Computed values

DFT (PBEsol) gives Cu2 Pt3 (space group C2/m, #12) a D(E) averaged from about 0.4 eV below to about 0.4 eV above E_F of 0.799 states/eV per atom. r²SCAN+SOC predicts that Bi1 Hf1 Ti1 (space group Pnma, #62) has a D(E) averaged from about 0.4 eV below to about 0.4 eV above E_F of 0.733 states/eV per atom. hybrid DFT (HSE06) gives substitutional Sr on the Ba site (next to 2 Ga and 6 Pt) in Ba3 Ga1 Pt3 (space group P-1, #2) (1 in 12) a D(E) averaged from about 0.4 eV below to about 0.4 eV above E_F of 0.376 states/eV per atom. DFT (LDA) gives a neutral native La interstitial in Ag3 La1 Zn2 (space group P6/mmm, #191) (36-atom cell) (remark: doubtful: a label or description may not fit the structure that was computed) a D(E) averaged from about 0.4 eV below to about 0.4 eV above E_F of 0.481 states/eV per atom.